[DFT-r2SCAN] In1 Mg1 Zr4 (space group #65): colour CIELAB (L*) = 79, colour CIELAB (a*) = -2, colour CIELAB (b*) = 2, colour CIELAB (C*) = 3
[DFT-r2SCAN] Ga4 Mg3 Pd2 (space group #12): colour CIELAB (L*) = 84, colour CIELAB (a*) = 2, colour CIELAB (b*) = 2, colour CIELAB (C*) = 3
[DFT-r2SCAN] Co1 Sc2 Zn1 (space group #225): colour CIELAB (L*) = 75, colour CIELAB (a*) = 0.00, colour CIELAB (b*) = 8, colour CIELAB (C*) = 8
[DFT-r2SCAN] YPdGa2Al (space group I-4m2): colour CIELAB (L*) = 74, colour CIELAB (a*) = 1, colour CIELAB (b*) = 2, colour CIELAB (C*) = 3
[DFT-r2SCAN] Ir1 Ni6 Zn5 (space group #71): colour CIELAB (L*) = 84, colour CIELAB (a*) = 0.00, colour CIELAB (b*) = 9, colour CIELAB (C*) = 9
[DFT-r2SCAN] Ge12 In1 Ni4 Yb7 (space group #83): colour CIELAB (L*) = 77, colour CIELAB (a*) = 0.00, colour CIELAB (b*) = -1, colour CIELAB (C*) = 1
[DFT-r2SCAN] Pt2 Sn1 Sr2 (space group #71): colour CIELAB (L*) = 74, colour CIELAB (a*) = 4, colour CIELAB (b*) = 2, colour CIELAB (C*) = 5
[r2SCAN+rVV10] As3 Sr1 Zn3 (space group #176): colour CIELAB (L*) = 52, colour CIELAB (a*) = 1, colour CIELAB (b*) = -17, colour CIELAB (C*) = 17
[DFT-r2SCAN] Zr2TiAuN (space group P4/mmm): colour CIELAB (L*) = 77, colour CIELAB (a*) = 1, colour CIELAB (b*) = 1, colour CIELAB (C*) = 1
[DFT-r2SCAN] Ga7 Ni1 Sr2 (space group #115): colour CIELAB (L*) = 82, colour CIELAB (a*) = 0.00, colour CIELAB (b*) = 5, colour CIELAB (C*) = 5
[DFT-r2SCAN] B2 La1 Ni8 Zr1 (space group #191): colour CIELAB (L*) = 83, colour CIELAB (a*) = 0.00, colour CIELAB (b*) = 1, colour CIELAB (C*) = 1
[DFT-r2SCAN] As1 Ga1 N2 V4 (space group #187): colour CIELAB (L*) = 79, colour CIELAB (a*) = -2, colour CIELAB (b*) = 5, colour CIELAB (C*) = 5
[DFT-r2SCAN] Al2 Co9 V1 (space group #123): colour CIELAB (L*) = 82, colour CIELAB (a*) = 3, colour CIELAB (b*) = 4, colour CIELAB (C*) = 5
[r2SCAN+rVV10] La6Sb3As2P (space group C2/m): colour CIELAB (L*) = 64, colour CIELAB (a*) = 2, colour CIELAB (b*) = -6, colour CIELAB (C*) = 6
[DFT-r2SCAN] Ni3Bi2Se2 (space group R-3m): colour CIELAB (L*) = 81, colour CIELAB (a*) = 0.00, colour CIELAB (b*) = 2, colour CIELAB (C*) = 2
[DFT-r2SCAN] Hf2Ir5Sn (space group Pbam): colour CIELAB (L*) = 78, colour CIELAB (a*) = -1, colour CIELAB (b*) = -1, colour CIELAB (C*) = 2